## FeRuPt4Ni4 [P4mm]
HSE06 results
magnetic moment: 0.87 μB per atom